DFT results

Compound  Symmetry  Case  Method  Result
CdO  Fm-3m, No. 225  copper atom occupying a cadmium lattice site (CuCd), 1 in 16  HSE  total magnetization of the cell 1 Bohr magnetons; largest single-site spin moment (m_max) 0.741 Bohr magnetons
LaAg2Al2  P4/nmm  (100) surface, 8.8 Å film  GGA-PBEsol  theoretical band-gap energy 0.0 eV
Ti3WAl2C2  P3m1  Zr substituting for Ti (site 2 of 3), 1 in 12  HSE03+SOC  density of electronic states g(E) within roughly 0.4 eV on either side of the Fermi level 0.307 states/eV per atom
HfZr2Ti2N5  Immm  (010) surface, 8.9 Å film  WC  density of electronic states g(E) within roughly 0.2 eV on either side of the Fermi level 0.495 states/eV per atom